Computed values

formula; symmetry; method; result
In₅MgLa₆; Cmmm, orthorhombic; DFT-r2SCAN; "distance between the nearest lanthanum and indium atoms 3.36 Å; distance between the nearest lanthanum and magnesium atoms 3.45 Å"
PuCe₂Na₃S₆; C2/m, monoclinic; DFT-r2SCAN; "distance between the nearest plutonium and sulfur atoms 2.82 Å; distance between the nearest cerium and sulfur atoms 2.86 Å; distance between the nearest sodium and sulfur atoms 2.96 Å"
UTlBr₅; C2/c, monoclinic; r2SCAN+U; "distance between the nearest uranium and bromine atoms 2.72 Å; distance between the nearest thallium and bromine atoms 3.33 Å"
Ag2Au4In3; C2/m; DFT-r2SCAN; "distance between the nearest gold and indium atoms 2.71 Å; distance between the nearest silver and indium atoms 2.84 Å"
IrNi₄W; F4̄3m, cubic; DFT-r2SCAN; "Ni–Ni nearest-neighbor distance 2.31 Å; distance between the nearest nickel and iridium atoms 2.71 Å; distance between the nearest tungsten and nickel atoms 2.71 Å"
Cu₄PtSc₅; P4/mmm, tetragonal; DFT-r2SCAN; "distance between the nearest scandium and copper atoms 2.80 Å; distance between the nearest scandium and platinum atoms 2.82 Å"
Ti₂CuSe₄; C2/m, monoclinic; DFT-r2SCAN; "distance between the nearest titanium and selenium atoms 2.55 Å; distance between the nearest copper and selenium atoms 2.57 Å"
MgNi6Sb; Pmm2; DFT-r2SCAN; "Ni–Ni nearest-neighbor distance 2.46 Å; distance between the nearest magnesium and nickel atoms 2.58 Å; distance between the nearest nickel and antimony atoms 2.58 Å"
NpK₃F₆; P2₁/c, monoclinic; DFT-r2SCAN; "distance between the nearest neptunium and fluorine atoms 2.30 Å; distance between the nearest potassium and fluorine atoms 2.55 Å"
MoPbF₅; C2/c, monoclinic; r2SCAN+U; "distance between the nearest molybdenum and fluorine atoms 2.04 Å; distance between the nearest lead and fluorine atoms 2.38 Å"
MgZn2-type Mg₂Ba; -; DFT-r2SCAN; "Mg–Mg nearest-neighbor distance 3.20 Å; distance between the nearest barium and magnesium atoms 3.80 Å"
NiCoSc₂; P4/mmm, tetragonal; DFT-r2SCAN; "distance between the nearest scandium and cobalt atoms 2.73 Å; distance between the nearest scandium and nickel atoms 2.73 Å"
ZnZrHf₄; P4/mmm, tetragonal; DFT-r2SCAN; "distance between the nearest hafnium and zinc atoms 2.88 Å; Hf–Hf nearest-neighbor distance 3.10 Å; Zr–Zr nearest-neighbor distance 3.19 Å"
C₃₂H₃₄; P1̄, triclinic; r2SCAN+rVV10; "distance between the nearest carbon and hydrogen atoms 1.08 Å; C–C nearest-neighbor distance 1.39 Å"
Cs4SnGe3Br12; Im-3m; r2SCAN+rVV10; "distance between the nearest germanium and bromine atoms 2.71 Å; distance between the nearest tin and bromine atoms 2.85 Å; distance between the nearest cesium and bromine atoms 3.93 Å"
C₁₃H₁₃Cl₃CuN₄O₂; P1̄, triclinic; r2SCAN+rVV10; "distance between the nearest oxygen and hydrogen atoms 0.97 Å; distance between the nearest nitrogen and hydrogen atoms 1.04 Å; distance between the nearest carbon and hydrogen atoms 1.08 Å; distance between the nearest carbon and nitrogen atoms 1.33 Å; C–C nearest-neighbor distance 1.38 Å; distance between the nearest copper and nitrogen atoms 2.02 Å"
HgNa₂KF₆; R3, rhombohedral; DFT-r2SCAN; "distance between the nearest mercury and fluorine atoms 2.19 Å; distance between the nearest sodium and fluorine atoms 2.23 Å; distance between the nearest potassium and fluorine atoms 2.55 Å"
SnAu₈Sb₆; P1̄, triclinic; DFT-r2SCAN; "distance between the nearest gold and antimony atoms 2.68 Å; distance between the nearest gold and tin atoms 2.85 Å"
HfCu₂Sr₂Se₅; C2/m, monoclinic; DFT-r2SCAN; "distance between the nearest copper and selenium atoms 2.41 Å; distance between the nearest hafnium and selenium atoms 2.69 Å; distance between the nearest strontium and selenium atoms 3.04 Å"
C8H12N6O7; P21; r2SCAN+rVV10; C–C nearest-neighbor distance 1.38 Å
Tl₂GeAs₂Te₆; P3̄, trigonal; r2SCAN+rVV10; "distance between the nearest arsenic and tellurium atoms 2.63 Å; distance between the nearest germanium and tellurium atoms 2.79 Å; distance between the nearest thallium and tellurium atoms 3.36 Å"
DyPr₂Tl₃Te₆; C2/m, monoclinic; r2SCAN+rVV10; "distance between the nearest dysprosium and tellurium atoms 3.09 Å; distance between the nearest praseodymium and tellurium atoms 3.19 Å; distance between the nearest thallium and tellurium atoms 3.42 Å"
Y2Cu5Zn5; Pmmm; DFT-r2SCAN; "distance between the nearest copper and zinc atoms 2.50 Å; Zn–Zn nearest-neighbor distance 2.55 Å; distance between the nearest yttrium and zinc atoms 2.93 Å"
Rh₄TiLa₂P₃; P4̄m2, tetragonal; DFT-r2SCAN; "distance between the nearest rhodium and phosphorus atoms 2.41 Å; distance between the nearest titanium and rhodium atoms 2.48 Å; distance between the nearest lanthanum and phosphorus atoms 3.10 Å"
UEuI₆; C2/c, monoclinic; r2SCAN+rVV10; "distance between the nearest uranium and iodine atoms 3.03 Å; distance between the nearest europium and iodine atoms 3.16 Å"
TiV4Mo; P21/m; DFT-r2SCAN; "distance between the nearest vanadium and molybdenum atoms 2.59 Å; V–V nearest-neighbor distance 2.63 Å; distance between the nearest titanium and vanadium atoms 2.66 Å"
MnCs₂I₂Br₄; I4/mmm, tetragonal; r2SCAN+U+rVV10; "distance between the nearest manganese and bromine atoms 2.46 Å; distance between the nearest manganese and iodine atoms 2.99 Å; distance between the nearest cesium and bromine atoms 3.76 Å"
Ba4SI4; C2/m; r2SCAN+rVV10; "distance between the nearest barium and sulfur atoms 3.12 Å; distance between the nearest barium and iodine atoms 3.46 Å"
NiPS; Pca2₁, orthorhombic; DFT-r2SCAN; "distance between the nearest phosphorus and sulfur atoms 2.13 Å; distance between the nearest nickel and phosphorus atoms 2.29 Å"
EuH₆S₄O₁₆; P1̄, triclinic; r2SCAN+rVV10; "distance between the nearest hydrogen and oxygen atoms 0.99 Å; distance between the nearest sulfur and oxygen atoms 1.44 Å; distance between the nearest europium and oxygen atoms 2.46 Å"
Zn₄ScY; P6/mmm, hexagonal; DFT-r2SCAN; "Zn–Zn nearest-neighbor distance 2.51 Å; distance between the nearest scandium and zinc atoms 2.90 Å; distance between the nearest yttrium and zinc atoms 3.17 Å"
In₃Nb₄Zr₂C₃; C2/c, monoclinic; DFT-r2SCAN; "distance between the nearest niobium and carbon atoms 2.19 Å; distance between the nearest zirconium and carbon atoms 2.30 Å; distance between the nearest niobium and indium atoms 3.06 Å"